Calculated properties

LDA run on ordered W₀.₅Mo₀.₅SSe (Cm), (100) in-plane biaxial strain of -0.5% finished: total energy per atom referenced to zero strain = 0.766 meV atom⁻¹, mean in-plane normal stress in the tension-positive convention = -1.351 GPa